DFT results

InMgAsTe (space group Pca21) | r2SCAN+rVV10 | G 19 GPa | Young's modulus 49 GPa